When Ga3In5Te4Se4 (P3m1) is calculated with MACE-MPA-0+D3(BJ) (machine-learned potential), the elastic constant C44 is 8.01 GPa and the Poisson's ratio (Hill average) is 0.280.
When Co6MnMo (P-6m2) is calculated with HSE06, the density of states within about 0.2 eV of the Fermi level is 0.340 states/eV per atom, the spin polarisation near the Fermi level is -23.99 % and the largest spin moment on one atom is 4.125 μB.
When a 2D sheet of Pb2SeTe is calculated with rev-vdW-DF2, the mean electron effective mass is 0.15 m_e.
When C16H4Br4N4 (P-1) is calculated with LDA, the calculated band gap is 1.52 eV.